Computed values

Task: estimate the PET-OMat-S (machine-learned potential) result for Cs2BaHfS4 (P-3m1).
Answer: formation energy -1.29 eV atom⁻¹

Q: What does LAK give for orthorhombic In<sub>5</sub>Al<sub>2</sub>PAs<sub>6</sub> (Imm2) (remark: doubtful: it includes the strain energy of another functional's geometry)?
A: The formation energy is -0.46 eV atom⁻¹.

Q: What does WC give for trigonal KBa<sub>2</sub>Ta<sub>3</sub>O<sub>9</sub> (P-3m1)?
A: The formation energy is -3.05 eV atom⁻¹.

Task: estimate the PBE+U result for rhombohedral BaFe<sub>2</sub>As<sub>2</sub>O<sub>8</sub> (R-3).
Answer: formation energy -1.93 eV atom⁻¹

Q: What does r2SCAN+D3(BJ) give for triclinic HfZrS<sub>4</sub> (P1)?
A: The formation energy is -1.88 eV atom⁻¹.

Q: What does LDA give for tetragonal PtAgGa<sub>4</sub> (P4/mmm) (remark: doubtful: it includes the strain energy of another functional's geometry)?
A: The formation energy is -0.04 eV atom⁻¹.

Q: What does PBE give for TbNi2Sn2 (P4/nmm)?
A: The formation energy is -0.49 eV atom⁻¹.

Q: What does LDA give for Hg2AsCl (R3m)?
A: The formation energy is -0.21 eV atom⁻¹.